When Cr6GaP in Pm-3 is calculated with HSE06, the bulk modulus K is 277 GPa.
We ran AM05+U on half-Heusler NiYSb and found that its bulk modulus K is 100 GPa.
When Nb2Ir2GaBi in I-42d (on the lattice of Nb2Co2GaBi) is calculated with MACE-MPA-0 (machine-learned potential), the bulk modulus K is 347 GPa.
We ran r2SCAN on CaBaPH in No. 186 and found that its bulk modulus K is 35 GPa.
When AgNiCo2 in No. 11 is calculated with PET-OMat-S (machine-learned potential), the bulk modulus K is 151 GPa.
We ran SevenNet-l3i5 (machine-learned potential) on Sc2Ti2CdSb in I4mm and found that its bulk modulus K is 80 GPa.
We ran PET-MAD-S 1.6 (machine-learned potential) on BiInK2I6 in No. 146 and found that its bulk modulus K is 13 GPa.
We ran r2SCAN on CrRu5Si4 in P4/mmm (remark: not the ground state) and found that its bulk modulus K is 263 GPa.